Computed values

B on Si's site next to S on O's site in α-quartz SiO2 (P3221) (charge -1, C1 symmetry) was studied in PBEsol at r2SCAN's lattice, where its mean B–O distance (defect B to 3 O neighbours) equals 1.445 Å.

A Ga atom (bonded to 4 O; 3.50 Å from the defect) at an O vacancy holding one H (charge -1; as H on metal; the missing O was bonded to 1 In, 2 Ga and 1 Zn; nearest metals Ga at 1.8 Å, Ga at 2.1 Å, In at 2.3 Å, Zn at 2.4 Å and In at 3.7 Å) in amorphous InGaZnO4 was studied in HSE06 on r2SCAN geometries (remark: such values missed their lab check; a learned potential made the glass; metals trap two of the electrons, and in HSE06 such forms are almost never as stable as charge +1; the sign means little, as η is near 1), where its ⁷¹Ga quadrupolar coupling constant C_Q equals 13.8 MHz.

Within PBEsol ΔSCF on r2SCAN geometries, F on O's site next to interstitial F in monoclinic HfO2 (P21/c) (charge 0, on the O site with 3 Hf at 2.04 to 2.14 Å, atom: F with 1 F at 2.21 Å, 3 Hf at 2.24 to 2.47 Å and 7 O at 2.36 to 2.85 Å, part of the defect) (remark: such values missed their lab check, which had only other elements) is found to have a F 1s XPS chemical shift vs. F on the O site (q = +1) of -1.73 eV.